Computed values

At the r2SCAN+U level, a (112)-oriented surface of BaCo<sub>2</sub>O<sub>8</sub>V<sub>2</sub> in I4<sub>1</sub>/acd, tetragonal (top layer half a layer of O, then O, half a layer of Ba<sub>2</sub>O<sub>2</sub>, V, Co, half a layer of O and O) shows an outer atoms move out from slab middle (O) of 0.04 Å.
According to r2SCAN+rVV10, Au<sub>2</sub>Sr<sub>6</sub>Zn in Fmmm, orthorhombic has an exfoliation energy of 55.6 meV/Å², an exfoliation energy of 279 meV/atom, a layer states at Fermi level of 0.98 per eV per atom, a layer work function of 3.30 eV and a layer thickness between outermost nuclei of 3.74 Å.